Computed values

HfTa2NbN4 (space group Cmmm, no. 65), under an applied pressure of 6 GPa / PBE / maximum distance from Nb to its first-shell neighbors 2.226 Å / volume change -1.856 %